Computed values

NbVRu2 (P4/mmm) by MACE-MPA-0 (machine-learned potential) → lowest optical phonon frequency at Γ (imaginary shown as negative) 66.60 cm^-1